DFT results

ZrCoAs (space group F-43m) by DFT (r2SCAN) => volume per atom 16.3 Å³ per atom